Computed values

Task: estimate the DFT (r2SCAN) result for nickel monoaluminide [#221] ((110)[1-11] shear loading, all other σij = 0).
Answer: Ni–Ni distance for the most elongated Ni–Ni neighbor pair under 0% shear strain 2.860 Å, Ni–Ni distance for the most elongated Ni–Ni neighbor pair under 1.4% shear strain 2.882 Å, Ni–Ni distance for the most elongated Ni–Ni neighbor pair under 3.5% shear strain 2.919 Å, Ni–Ni distance for the most elongated Ni–Ni neighbor pair under 7% shear strain 2.985 Å, Ni–Ni distance for the most elongated Ni–Ni neighbor pair under 10.5% shear strain 3.055 Å and Ni–Ni distance for the most elongated Ni–Ni neighbor pair under 14% shear strain 3.129 Å

Task: estimate the DFT (r2SCAN) result for nickel monosilicide [#62] (MnP structure with b < a < c, under uniaxial tensile stress in the [011] direction) (remark: the structure may change to another form before the highest stress).
Answer: interatomic distance for the most elongated Ni–Ni neighbor pair under 8.8% tensile strain 3.116 Å, interatomic distance for the most elongated Ni–Ni neighbor pair under 9.4% tensile strain 3.158 Å, interatomic distance for the most elongated Ni–Ni neighbor pair under 10% tensile strain 3.196 Å, interatomic distance for the most elongated Ni–Ni neighbor pair under 11.2% tensile strain 3.270 Å, interatomic distance for the most elongated Ni–Ni neighbor pair under 11.9% tensile strain 3.304 Å and interatomic distance for the most elongated Ni–Ni neighbor pair under 12.5% tensile strain 3.334 Å

Q: What does DFT (PBEsol) give for nickel [#225] ((001)[100] shear loading, all other σij = 0)?
A: The Ni–Ni distance for the most elongated Ni–Ni neighbor pair under 0% shear strain is 2.450 Å, the Ni–Ni distance for the most elongated Ni–Ni neighbor pair under 1.4% shear strain is 2.468 Å, the Ni–Ni distance for the most elongated Ni–Ni neighbor pair under 3.5% shear strain is 2.498 Å, the Ni–Ni distance for the most elongated Ni–Ni neighbor pair under 7% shear strain is 2.557 Å, the Ni–Ni distance for the most elongated Ni–Ni neighbor pair under 10.5% shear strain is 2.627 Å and the Ni–Ni distance for the most elongated Ni–Ni neighbor pair under 12.2% shear strain is 2.668 Å.